First-principles data

We ran HSE12 on Au(Pt) (site 3 of 4) in tetragonal Mg2RuPt9 [P4/mmm, #123] (sublattice concentration 1/18) and found that its density of states within about 0.4 eV of the Fermi level is 0.483 states/eV per atom.